First-principles data

AlN8Sc4Y3 in Pm / r2SCAN meta-GGA (remark: doubtful: it includes the strain energy of another functional's geometry) / formation energy from the elements -1.93 eV per atom
Al3BN4 in P3m1 / DFT-LDA / formation energy from the elements -1.44 eV per atom
Ag2P2Y in I4/mmm / DFT (PBE) (remark: doubtful: it includes the strain energy of another functional's geometry) / formation energy from the elements -0.44 eV per atom
Al4GaInN6 in Cm / DFT (PBEsol) (remark: doubtful: it includes the strain energy of another functional's geometry) / formation energy from the elements -1.19 eV per atom